DFT results

compound, space group, system, functional, result
BAs, F-43m, "in uniaxial strain normal to (100), lateral lattice held", r2SCAN, "lowest phonon frequency (over a small supercell's wavevectors without the translations, negative if imaginary, at 27% tensile strain) 3.60 THz"
SiC, "P6₃mc, No. 186", "wurtzite, uniaxial tension along [101̄0], all other stress components relaxed", r2SCAN, "lowest phonon frequency (over a small supercell's wavevectors without the translations, negative if imaginary, at 15% tensile strain) 5.84 THz"